Computed values

MACE-MPA-0 (machine-learned potential) run on CoAgAl2 (space group P4/mmm) (remark: without LO-TO splitting) finished: maximum zone-center phonon frequency (no LO-TO splitting) = 344 1/cm
DFT-PBEsol run on ordered Mg0.25Cd0.75S0.25Se0.75 (space group R3m, rhombohedral) (remark: without LO-TO splitting) finished: maximum zone-center phonon frequency (no LO-TO splitting) = 302 1/cm
MACE-MPA-0 (machine-learned potential) run on tantalum niobium nitride Ta2NbN3 (space group Ima2, orthorhombic) (remark: without LO-TO splitting) finished: maximum zone-center phonon frequency (no LO-TO splitting) = 554 1/cm
DFT (LDA) run on PdBiSb (space group P-1) (remark: without LO-TO splitting) finished: maximum zone-center phonon frequency (no LO-TO splitting) = 181 1/cm
bond-order (force field) run on ordered CdSe0.2Te0.8 (space group R3m, rhombohedral) (remark: without LO-TO splitting) finished: maximum zone-center phonon frequency (no LO-TO splitting) = 208 1/cm
MACE-MPA-0 (machine-learned potential) run on RuCoNi (space group P21/m) (remark: without LO-TO splitting) finished: maximum zone-center phonon frequency (no LO-TO splitting) = 207 1/cm
PET-OMat-S (machine-learned potential) run on ZrFePdSi2 (space group I-4m2) (remark: without LO-TO splitting) finished: maximum zone-center phonon frequency (no LO-TO splitting) = 498 1/cm
SevenNet-l3i5 (machine-learned potential) run on RuCo5Ni (space group Cm) (remark: without LO-TO splitting) finished: maximum zone-center phonon frequency (no LO-TO splitting) = 298 1/cm
PET-MAD-S 1.6 (machine-learned potential) run on hafnium zirconium nitride HfZr2N3 (space group C2/m, monoclinic) (remark: without LO-TO splitting) finished: maximum zone-center phonon frequency (no LO-TO splitting) = 512 1/cm
DFT-PBE run on L12 Ni3Pd (remark: without LO-TO splitting) finished: maximum zone-center phonon frequency (no LO-TO splitting) = 257 1/cm
PET-OMAD-S (machine-learned potential) run on beryllium cadmium mercury telluride Be2Cd2HgTe5 (space group R3m, rhombohedral) (remark: without LO-TO splitting) finished: maximum zone-center phonon frequency (no LO-TO splitting) = 480 1/cm
PET-OMAD-S (machine-learned potential) run on ordered In0.4Ga0.4Al0.2As (space group R3m, rhombohedral) (remark: without LO-TO splitting) finished: maximum zone-center phonon frequency (no LO-TO splitting) = 354 1/cm